hexagonal Ti₃AsSe₃ [P6₃/m, no. 176]
functional: TM
D(E) averaged from about 0.4 eV below to about 0.4 eV above E_F: 0.679 states/eV per atom

rhombohedral intermetallic Ni₆Zn₈Ga [R3̄, no. 148]
functional: r2SCAN meta-GGA
ΔE_f: -0.15 eV per atom

monoclinic NiBi₂F₈ (nickel bismuth fluoride) [C2/m, no. 12], 2D slab, 1 layer thick
functional: HISS
remark: not the ground state
ionization potential (IP): 9.90 eV

Sc3Co2Si4 [C2/m], (010) surface, 3.9 Å film
functional: r2SCAN meta-GGA
surface energy per unit area: 1.89 J m-2

Ca5Ir3S4O8 [Amm2]
functional: r2SCAN meta-GGA
remark: doubtful
atomic volume: 15.1 Å^3/atom

tetragonal Ba₂Au₃Sn₄Ge (barium gold tin germanide) [P4̄m2, no. 115], neutral point defect V_{Au} (5-fold site), supercell of 30 atoms
functional: r²SCAN+rVV10+SOC
D(E) averaged from about 0.4 eV below to about 0.4 eV above E_F: 0.385 states/eV per atom

monoclinic CrW₅B₈ (chromium tungsten boride) [C2, no. 5]
functional: DFT (PBEsol)
ΔE_f: -0.34 eV per atom

monoclinic ordered Cs₀.₅Rb₀.₅Na₂As₀.₅P₀.₅ [C2, no. 5]
functional: rMS-RPBEl
m_e*: 0.16 m_0